Calculated properties

bare Ru(0001), C atom (in CH3; bonded to 3 H, and to 3 Ru of the surface) of the adsorbed product of the step GaMe3 → GaMe2* + Me*, coverage 0.99 per nm² by PBEsol ΔSCF on r²SCAN+rVV10 geometries (remark: not checked against measurements; the product may have lower forms) -> core-level C 1s binding-energy shift (relative to C bonded to 3 H and Ga in gaseous GaMe3, after adding the adsorbate-free surface's work function) -0.26 eV
clean RuAl(110), C atom (bonded to 3 F, and to Ru of the surface) of intact adsorbed CF3, areal coverage of 1.00 per square nanometer by PBEsol ΔSCF on r²SCAN+rVV10 geometries (remark: not checked against measurements; at best metastable, as a reacted form is lower) -> core-level C 1s binding-energy shift (relative to C bonded to 4 H in gaseous CH4, after adding the adsorbate-free surface's work function) 3.21 eV
pristine molybdenum (110) substrate, C atom (in C10H9ClHf; bonded to H, 2 C and Hf, and to Mo of the surface; one of 2 alike) of reacted HfCp2Cl2 (split into C10H9ClHf (on Mo), H (on Mo) and Cl (on Mo)), areal coverage of 0.89 per square nanometer by r²SCAN ΔSCF on r²SCAN+rVV10 geometries (remark: not checked against measurements; other products may be lower) -> core-level C 1s binding-energy shift (relative to C bonded to H, 2 C and Hf in gaseous HfCp2Cl2, after adding the adsorbate-free surface's work function) -1.52 eV, initial-state part of the C 1s shift (relative to C bonded to H, 2 C and Hf in gaseous HfCp2Cl2, after adding the adsorbate-free surface's work function) 1.17 eV, final-state (screening) part of the C 1s shift (relative to C bonded to H, 2 C and Hf in gaseous HfCp2Cl2, after adding the adsorbate-free surface's work function) -2.69 eV
bare Ta(110), C atom (in C8H10O2Ru; bonded to 2 H, C and Ru; one of 2 alike) of the adsorbed product of the step Ru(dmbd)(CO)3 → Ru(dmbd)(CO)2* + CO* (dmbd = 2,3-dimethylbutadiene), coverage 0.81 per nm² by r²SCAN ΔSCF on r²SCAN+rVV10 geometries (remark: not checked against measurements; the product may have lower forms) -> core-level C 1s binding-energy shift (relative to C bonded to 2 H, C and Ru in gaseous Ru(dmbd)(CO)3, after adding the adsorbate-free surface's work function) -1.33 eV, initial-state part of the C 1s shift (relative to C bonded to 2 H, C and Ru in gaseous Ru(dmbd)(CO)3, after adding the adsorbate-free surface's work function) 0.83 eV, final-state (screening) part of the C 1s shift (relative to C bonded to 2 H, C and Ru in gaseous Ru(dmbd)(CO)3, after adding the adsorbate-free surface's work function) -2.16 eV
bare (010) surface of NiSi (space group Pnma, b < a and b < c), C atom (bonded to H, C and S, and to Ni of the surface) of intact adsorbed thiophene, areal coverage of 0.89 per square nanometer by r²SCAN ΔSCF on r²SCAN+rVV10 geometries (remark: not checked against measurements; the thin slab distorts; the surface is metastable, as it has a lower form) -> core-level C 1s binding-energy shift (relative to C bonded to H, C and S in gaseous thiophene, after adding the adsorbate-free surface's work function) -1.11 eV, initial-state part of the C 1s shift (relative to C bonded to H, C and S in gaseous thiophene, after adding the adsorbate-free surface's work function) 1.63 eV, final-state (screening) part of the C 1s shift (relative to C bonded to H, C and S in gaseous thiophene, after adding the adsorbate-free surface's work function) -2.74 eV
hydroxylated monoclinic HfO2(-111), with 2.3 terminal OH and 2.3 bridging OH per nm², C atom (in C8H8O2Ru; bonded to H, 2 C and Ru; one of 4 alike) of the adsorbed product of the step Ru(chd)(CO)3 → Ru(chd)(CO)2* + CO (chd = 1,3-cyclohexadiene), coverage 0.76 per nm² by HSE06 ΔSCF on r²SCAN+rVV10 geometries (remark: not checked against measurements; the product may have lower forms) -> core-level C 1s binding-energy shift (relative to C bonded to H, 2 C and Ru in gaseous Ru(chd)(CO)3, 1.43, 1.51 and 2.22 Å from its heavy neighbours) -0.80 eV
Si(100)-(2×1), with one OH and one H on each dimer, and every OH on the same side of the row, C atom (in C6H10; bonded to 3 H and C; one of 2 alike) of reacted 3-hexyne (inserted into a surface Si-Si bond), coverage 0.85 per nm² by PBEsol ΔSCF on r²SCAN+rVV10 geometries (remark: not checked against measurements; other products may be lower) -> core-level C 1s binding-energy shift (relative to C bonded to 3 H and C in gaseous hexyne) -1.22 eV
bare (0001) surface of α-Al2O3, C atom (bonded to 3 H and Si; one of 3 alike) of intact adsorbed SiMe3Cl, areal coverage of 0.73 per square nanometer by HSE06 ΔSCF on r²SCAN+rVV10 geometries (remark: not checked against measurements; at best metastable, as a reacted form is lower) -> core-level C 1s binding-energy shift (relative to C bonded to 3 H and Si in gaseous SiMe3Cl) -0.38 eV
pristine tungsten (110) substrate, C atom (in C2H5S; bonded to 2 H, C and S) of the adsorbed product of the step EtSH → SEt* + H* (EtSH dissociates at a bond to H), areal coverage of 0.88 per square nanometer by r²SCAN ΔSCF on r²SCAN+rVV10 geometries (remark: not checked against measurements; the product may have lower forms) -> core-level C 1s binding-energy shift (relative to C bonded to 2 H, C and S in gaseous EtSH, after adding the adsorbate-free surface's work function) -1.70 eV, initial-state part of the C 1s shift (relative to C bonded to 2 H, C and S in gaseous EtSH, after adding the adsorbate-free surface's work function) 1.32 eV, final-state (screening) part of the C 1s shift (relative to C bonded to 2 H, C and S in gaseous EtSH, after adding the adsorbate-free surface's work function) -3.02 eV
CoSi2(111) without adsorbates, its outer trilayer consisting of one Co plane between two Si planes, C atom (bonded to 3 H and C; one of 4 alike) of intact adsorbed Hf(NEtMe)4, areal coverage of 0.91 per square nanometer by PBEsol ΔSCF on r²SCAN+rVV10 geometries (remark: not checked against measurements; the hole is probably overscreened in this small cell) -> core-level C 1s binding-energy shift (relative to C bonded to 3 H and C in gaseous Hf(NEtMe)4, after adding the adsorbate-free surface's work function) 0.50 eV
AlN(10-10), with one NH2 on each top Al and one H on each top N, C atom (in C4H10AlO; bonded to 3 H and Al) of the adsorbed product of the step N-H* + AlMe2(OiPr) → N-AlMe(OiPr)* + CH4, coverage 1.08 per nm² by PBEsol ΔSCF on r²SCAN+rVV10 geometries (remark: not checked against measurements; the product may have lower forms) -> core-level C 1s binding-energy shift (relative to C bonded to 3 H and Al in gaseous AlMe2(OiPr)) -1.75 eV
α-cristobalite SiO2(101) with 4.9 Q³ silanols/nm², C atom (in C10H24MoN3; bonded to N and 3 C; one of 2 alike) of the adsorbed product of the step O-H* + Mo(NtBu)2(NMe2)2 → O-Mo(NtBu)2(NMe2)* + HNMe2, areal coverage of 0.61 per square nanometer by r²SCAN ΔSCF on r²SCAN+rVV10 geometries (remark: not checked against measurements; the product may have lower forms) -> core-level C 1s binding-energy shift (relative to C bonded to N and 3 C in gaseous Mo(NtBu)2(NMe2)2) 0.24 eV, initial-state part of the C 1s shift (relative to C bonded to N and 3 C in gaseous Mo(NtBu)2(NMe2)2) 0.71 eV, final-state (screening) part of the C 1s shift (relative to C bonded to N and 3 C in gaseous Mo(NtBu)2(NMe2)2) -0.47 eV
beta-Si3N4 (0001) (clean surface), C atom (bonded to O, and to N and Si of the surface) of intact adsorbed CO, areal coverage of 0.67 per square nanometer by PBEsol ΔSCF on r²SCAN+rVV10 geometries (remark: not checked against measurements; the surface is metastable, as it has a lower form; less sure, as electrons probably drifted into a level that the hole pulls down) -> core-level C 1s binding-energy shift (relative to C bonded to O in gaseous CO) -3.46 eV
(2×2) phase of fcc-site O on Ir(111) at 1/4 ML coverage, C atom (bonded to H and 2 O) of intact adsorbed HCOOH, areal coverage of 0.98 per square nanometer by PBEsol ΔSCF on r²SCAN+rVV10 geometries (remark: not checked against measurements) -> core-level C 1s binding-energy shift (relative to C bonded to H and 2 O in gaseous HCOOH, after adding the adsorbate-free surface's work function) -2.43 eV
4H-SiC, interstitial molybdenum atom (Mo_i), 4H polytype, charge 0, atom: C with 4 Si at 1.87 to 2.02 Å and 1 Mo at 2.31 Å, 2.3 Å from the defect by r²SCAN ΔSCF (remark: such values missed their lab check) -> core-level C 1s binding-energy shift (relative to the same site in the perfect crystal) 0.34 eV, core-level C 1s binding-energy shift (relative to the mean over C's sites in the perfect crystal) 0.37 eV, initial-state part of the C 1s shift (relative to the same site in the perfect crystal) 0.57 eV, final-state (screening) part of the C 1s shift (relative to the same site in the perfect crystal) -0.23 eV
bare Rh(111), C atom (in C2H6N; bonded to 3 H and N; one of 2 alike) of the adsorbed product of the step Hf(NMe2)4 → Hf(NMe2)3* + NMe2*, coverage 1.01 per nm² by r²SCAN ΔSCF on r²SCAN+rVV10 geometries (remark: not checked against measurements; the product may have lower forms) -> core-level C 1s binding-energy shift (relative to C bonded to 3 H and N in gaseous Hf(NMe2)4, after adding the adsorbate-free surface's work function) -0.68 eV, initial-state part of the C 1s shift (relative to C bonded to 3 H and N in gaseous Hf(NMe2)4, after adding the adsorbate-free surface's work function) 1.80 eV, final-state (screening) part of the C 1s shift (relative to C bonded to 3 H and N in gaseous Hf(NMe2)4, after adding the adsorbate-free surface's work function) -2.48 eV
bare TiN(100), C atom (in C3H7Cl2Si; bonded to 2 H, C and Si) of reacted Si(nPr)Cl3 (split into C3H7Cl2Si (on Ti) and Cl (on Ti)), coverage 0.86 per nm² by r²SCAN ΔSCF on r²SCAN+rVV10 geometries (remark: not checked against measurements; other products may be lower; the hole is probably overscreened in this small cell; a charge-transfer final state, so the main line may lie higher) -> core-level C 1s binding-energy shift (relative to C bonded to 2 H, C and Si in gaseous Si(nPr)Cl3, after adding the adsorbate-free surface's work function) -3.33 eV, final-state (screening) part of the C 1s shift (relative to C bonded to 2 H, C and Si in gaseous Si(nPr)Cl3, after adding the adsorbate-free surface's work function) -1.68 eV
Al2O3/4H-SiC(0001) interface, C atom (bonded to 1 O at 1.46 Å and 3 Si at 1.88 to 1.90 Å; 1.0 Å into the 4H-SiC from the interface at the C face (000-1) of 4H-SiC) in a stack by PBEsol ΔSCF on HSE06 geometries (remark: atoms' shifts narrowly missed their lab check; one small model of the interface) -> core-level C 1s binding-energy shift (relative to the mean line inside the 4H-SiC) 1.63 eV, initial-state part of the C 1s shift (relative to the mean line inside the 4H-SiC) 1.37 eV, final-state (screening) part of the C 1s shift (relative to the mean line inside the 4H-SiC) 0.26 eV
SiO2 on the {0001} faces of 4H-SiC (structural model 2), C atom (bonded to 3 Si at 1.78 to 1.79 Å; 0.0 Å from the defect's centre; 0.8 Å into the 4H-SiC from the interface at the C face (000-1) of 4H-SiC) at a C dangling bond (backed by three Si) (charge -1; 0.8 Å into the 4H-SiC from the interface at the C face (000-1) of 4H-SiC) in a stack by HSE06 ΔSCF (remark: atoms' shifts narrowly missed their lab check; one small model of the interface) -> core-level C 1s binding-energy shift (relative to the mean line inside the 4H-SiC without the defect) -2.23 eV
clean (-111) face of ZrO2 in the monoclinic phase, C atom (in C2H3O2; bonded to 3 H and C) of reacted acetic acid (split into C2H3O2 (on Zr) and H (on O)), areal coverage of 0.75 per square nanometer by r²SCAN ΔSCF on r²SCAN+rVV10 geometries (remark: not checked against measurements; other products may be lower) -> core-level C 1s binding-energy shift (relative to C bonded to 3 H and C in gaseous AcOH) -0.87 eV, initial-state part of the C 1s shift (relative to C bonded to 3 H and C in gaseous AcOH) 0.30 eV, final-state (screening) part of the C 1s shift (relative to C bonded to 3 H and C in gaseous AcOH) -1.17 eV
bare hexagonal La2O3(0001) surface, C atom (in C2H6N; bonded to 3 H and N) of the adsorbed product of the step SiMe3(NMe2) → SiMe3* + NMe2*, areal coverage of 0.83 per square nanometer by HSE06 ΔSCF on r²SCAN+rVV10 geometries (remark: not checked against measurements; the product may have lower forms; a little less sure, as it converged slowly) -> core-level C 1s binding-energy shift (relative to C bonded to 3 H and N in gaseous SiMe3(NMe2)) -1.44 eV
clean C54 TiSi2(001) surface, C atom (in C4H10N; bonded to 2 H, N and C; one of 2 alike) of reacted Ta(NtBu)(NEt2)3 (split into C12H29N3Ta (on Si and Ti) and C4H10N (on Si and Ti)), areal coverage of 0.64 per square nanometer by PBEsol ΔSCF on r²SCAN+rVV10 geometries (remark: not checked against measurements; the thin slab distorts; the surface is metastable, as it has a lower form; other products may be lower) -> core-level C 1s binding-energy shift (relative to C bonded to 2 H, N and C in gaseous Ta(NtBu)(NEt2)3, after adding the adsorbate-free surface's work function) -1.15 eV
hydroxylated (111) surface of MgO with a bridging OH coverage of 13.1 nm⁻², C atom (bonded to 3 H and Al; one of 2 alike) of intact adsorbed AlMe2Cl, areal coverage of 1.09 per square nanometer by r²SCAN ΔSCF on r²SCAN+rVV10 geometries (remark: not checked against measurements) -> core-level C 1s binding-energy shift (relative to C bonded to 3 H and Al in gaseous AlMe2Cl) -3.37 eV, initial-state part of the C 1s shift (relative to C bonded to 3 H and Al in gaseous AlMe2Cl) -2.48 eV, final-state (screening) part of the C 1s shift (relative to C bonded to 3 H and Al in gaseous AlMe2Cl) -0.89 eV
C in Fd-3m, silicon substitutional (SiC), charge 0, atom: C with 3 C at 1.52 Å and 1 Si at 1.72 Å, 1.7 Å from the defect by HSE06 ΔSCF on r²SCAN geometries (remark: such values missed their lab check; r2SCAN's shift here is over 100% off that measured for like bonds) -> core-level C 1s binding-energy shift (relative to the perfect crystal) -1.23 eV
clean amorphous InGaZnO4, C atom (bonded to 3 C and Pt) of intact adsorbed Pt(MeCp)Me3, areal coverage of 0.86 per square nanometer by HSE06 ΔSCF on r²SCAN+rVV10 geometries (remark: not checked against measurements; one small patch, and a learned potential made the glass) -> core-level C 1s binding-energy shift (relative to C bonded to 3 C and Pt in gaseous Pt(MeCp)Me3) 0.57 eV
α-Ge, pair made of an antimony substitutional and a carbon substitutional (SbGe–CGe), at the measured lattice, charge +1, atom: C with 3 Ge at 2.10 Å and 1 Sb at 2.27 Å, part of the defect by HSE06 ΔSCF on r²SCAN geometries (remark: such values missed their lab check; one k-point can split like atoms by about 0.3 eV) -> core-level C 1s binding-energy shift (relative to C on Ge's site at charge 0) 0.38 eV